Formula  Space group  Case  Theory  Remark  Result
wurtzite BeO  P63mc  B on O's site, charge -3, no free-carrier scattering, 1e20 defects/cm³  PBEsol (partly with r²SCAN force constants) + T-matrix and Boltzmann transport  the same calculation in r2SCAN missed its lab check on dopants that give free carriers; the defect's scattering is probably a little low  phonon thermal conductivity normal to the c-axis at 300 K 145 W m⁻¹ K⁻¹; lattice thermal conductivity along the c axis at 300 K 144 W m⁻¹ K⁻¹
germanium (100) surface in the 2×1 reconstruction with one bromine atom at each end of every dimer  -  etch step (*Ge)2GeBr2 + HBr(g) → (*Ge)GeBr3 + *GeH (HBr breaking the Ge-Ge back bond; once the site has reacted with 1 HBr), computational cell spanning 1.28 nm² in the surface plane  HSE06-D3(BJ)//r²SCAN+rVV10  not checked against measurements; includes the strain of a crowded layer  reactant adsorption energy (negative if bound) -0.29 eV; reaction energy from separated reactants to product -0.17 eV
gaseous Hf(OH)3  -  name: trihydroxohafnium  binary-encounter-Bethe (BEB) theory on G0W0 levels//ωB97X-D3(BJ)  not checked against measurements  total cross section for ionization by electron impact at 50 eV 10.6 Å²; total cross section for ionization by electron impact at 70 eV 11.3 Å²; total cross section for ionization by electron impact at 100 eV 11.3 Å²; total cross section for ionization by electron impact at 200 eV 9.30 Å²; total cross section for ionization by electron impact at 500 eV 5.66 Å²; total cross section for ionization by electron impact at 1000 eV 3.49 Å²
tantalum(IV) carbide  Fm-3m  Sn_C center  r2SCAN  not checked against measurements  defect formation energy of dissolved Sn, carbon chemical potential from diamond, Sn from its bulk 8.80 eV
SiO2 on strain-relaxed Si0.75Ge0.25(001)  -  O atom (bonded to 2 Si at 1.59 to 1.66 Å with an angle of 132°; 3.4 Å from the defect's centre; 1.3 Å into the amorphous SiO2 from the interface) at a Ge dangling bond (backed by three Si) (charge -1; 0.4 Å into the Si0.75Ge0.25 from the interface) in a stack  HSE06 ΔSCF  atoms' shifts narrowly missed their lab check; one small model of the interface; the alloy is an ordered stand-in  O 1s binding energy shift with respect to the same atom without the defect -0.78 eV
(CH3)2NNH2 adsorbed on the Ir(111) surface precovered with 7.8 × 10^14 Cl atoms/cm²  -  1.03 nm² of surface per periodic cell  rev-vdW-DF2  this method missed its lab check on clean surfaces; the search may have missed a lower arrangement of the layer  adsorption energy (negative values indicate binding) -1.36 eV; change in E_ads with respect to the pristine surface (positive = less strongly bound) 0.49 eV
reaction of Nb(CH3O)5 with HCl to form Nb(CH3O)4Cl and CH3OH in the gas phase  -  -  r²SCAN-D4//ωB97X-D3(BJ)  the same calculation in ωB97M-V missed its lab check on transition metals' reaction enthalpies  molar reaction enthalpy ΔrH at T = 298 K -35.1 kJ mol⁻¹
perovskite BaZrO3 with 1 Zn for Zr and 2 Nb for Zr in 8 formula units  -  lowest arrangement found, stress-free, space group P4/m, pseudocubic axes a ≤ b ≤ c, single domain at 0 K and fixed strain  r²SCAN+rVV10 with PBEsol's Born charges and ε∞  not checked against measurements; its symmetry isn't settled  c-axis relative permittivity between −1 and +1 MV/cm 67.9; Pc(Ec = 1 MV/cm) − Pc(0) for a field along c 5.92 μC cm⁻²; Wst (1 MV/cm, E ∥ c) 2.80 J/cm³
thermal ALD of NiSi on Ni/Si-terminated NiSi(111) from Ni(dmap)2, then SiH3N(CH3)2  -  doses: 10 Pa for 2 s then 100 Pa for 10 s, with 5 s purges, dmap: 1-dimethylamino-2-propoxide  a mean-field microkinetic model on optB88-vdW//rev-vdW-DF2 (worse than guessing on published processes)  this model missed its lab check; the precursor already loosens a ligand as it lands; the model has no sink for the precursor's carbon, so any that stays limits growth; saturation is unsure, as dense layers rebuild the surface; no growth of NiSi, with solid C favoured; that may be false, as this functional puts deposition too far uphill; not yet steady  net per-cycle Ni growth at 200 °C 0.015 atoms/nm²; net per-cycle Si growth at 200 °C 0.030 atoms/nm²
a single Rh adatom on Mg(0001)  -  -  transition-state theory on r²SCAN+rVV10  this method missed its lab check on barriers  single-path hopping rate in the most favourable direction at 25 °C 1.2e+09 s⁻¹; single-path hopping rate in the most favourable direction at 100 °C 5.6e+09 s⁻¹; single-path hopping rate in the most favourable direction at 250 °C 3.2e+10 s⁻¹; single-path hopping rate in the most favourable direction at 400 °C 8.6e+10 s⁻¹
gallium monoarsenide  -  nearest-neighbor B_Ga–H_i pair, charge 0, spin 1/2, about C3v symmetry, nucleus: H with 1 B at 1.23 Å, part of the defect, 2.02 Å from the atom with the most spin  HSE06  -  ¹H principal hyperfine coupling constant (smallest in magnitude) 17.3 MHz; ¹H principal hyperfine coupling constant (intermediate in magnitude) 17.3 MHz; strongest principal component of the ¹H hyperfine interaction 81.1 MHz
the reaction AlH(Me-amd)* → AlH* + Me-amd* on Al-terminated NiAl(100)  -  Me-amd: N,N'-dimethylacetamidinate  rev-vdW-DF2  -  length of the breaking Al-N bond in the transition state 2.53 angstrom; imaginary frequency of the transition state (magnitude, rigid slab) 78 cm^-1; net Bader charge on the adsorbate in the activated complex -1.21 e; ZPE correction to Ea,fwd 0.00 eV
HfZrO4  Pc  Ga on Hf's site next to interstitial H, polar orthorhombic phase, Hf and Zr in alternate (001) planes, charge -1, spin 1/2, about C1 symmetry, nucleus: H with 1 O at 1.02 Å, 1 Ga at 1.90 Å and 1 Hf at 2.56 Å, part of the defect, 1.9 Å from the atom with the most spin  HSE06  this charge is never the stable one  ¹H principal hyperfine coupling constant (smallest in magnitude) 11.3 MHz; ¹H principal hyperfine coupling constant (intermediate in magnitude) 12.2 MHz; strongest principal component of the ¹H hyperfine interaction 104 MHz
β-PbF2(111) slab  -  reaction Pb* + 2 F* + NH3(g) → Pb vacancy + PbF2(NH3)(g) at a top Pb atom (originally bonded to 7 F), simulation cell with a 1.35 nm² cross-section parallel to the surface  r²SCAN+rVV10  not checked against measurements; the vacancy's form may be peculiar to r2SCAN+rVV10  energy change of the overall reaction per etched atom 1.85 eV
pristine Rh(111) surface  -  etch step CCl4(g) → CCl3 (on 2 Rh) + Cl (on 3 Rh), where the CCl3 is held only through its Cl, with no bond from its C to the surface (CCl4 breaking its C-Cl bond), simulation cell with a 0.99 nm² cross-section parallel to the surface  r²SCAN+rVV10  r2SCAN+rVV10's magnetism here may be an artefact  Bader charge on the reacting C atom in the transition state 0.38 e; Bader charge on the reacting Cl atom in the transition state -0.29 e
Mo(211) slab, initially bare, with Br surface coverage of 16.5 atoms per square nanometre  -  simulation cell with a 0.97 nm² cross-section parallel to the surface  r²SCAN+rVV10  a rebuilt layer, which a real surface needn't reach; r2SCAN+rVV10's magnetism here may be an artefact  average Bader charge before modification on lifted surface Mo bonded to 4 added Br -0.16 e; mean Bader charge on the modified surface, lifted Mo bonded to 4 added Br 1.15 e; Mo–Mo distance prior to modification, averaged over the intact back bonds of a lifted surface Mo that ends up bound to 4 added Br 2.723 angstrom; average length of the intact Mo–Mo back bonds after surface modification, for a lifted surface Mo bonded to 4 added Br 3.101 angstrom